DFT results

Task: estimate the rVV10 result for Al10 B1 Ga1 N12 in P1 (remark: doubtful: it includes the strain energy of another functional's geometry).
Answer: E_mix (ref. GaAl₅N₆ and BAl₅N₆, both Cm) 16.09 meV per atom